First-principles data

HSE06 ΔSCF on r2SCAN+rVV10 geometries run on bare wurtzite ZnO(10-10), surface Zn atom (bonded to 3 O, and to F of the adsorbate; 0.1 Å above the adsorbate-free surface's top heavy atom; one of 2 alike) beside the adsorbed product of the step WF6 → WF5* + F*, coverage 0.75 per nm² (remark: its lab check passed, but had no case like this; its calibration, in a metal, may not carry over; the product may have lower forms) finished: binding energy Eb of the zinc 2p3/2 level with respect to the vacuum level of the surface without adsorbates (calibrated to one measured line) = 1027.01 eV